Calculated properties

Compound & Case & Functional & Remark & Result \\
\hline
SiO2 glass with six Si atoms per OH group (represented by Si36O75H6) & reaction Si-O + NH3 → Si-NH2 + H-O of one molecule with one Si-O bond, at one 1.62 Å bond picked for a low product, with the attacked Si bonded to 4 O, and the leaving O to 2 Si at an angle of 152° to the bond, before the molecule comes & r2SCAN+rVV10 & the glass is a bond-switching model & Bader charge of the attacked Si 3.27 e; Bader charge of the leaving O -1.64 e \\
N at the symmetric [1-100] tilt grain boundary with (11-23) boundary plane in hcp Ru & one impurity atom per 0.83 nm² & r²SCAN & only its sign was checked against measurements; the host has moments that may be an artifact & Rice-Wang change in the work of separation per solute atom (negative if embrittling) (solute at its most stable site on either fracture surface) -1.38 eV; change in the work of separation per area (solute at its most stable site on either fracture surface) -0.27 J/m² \\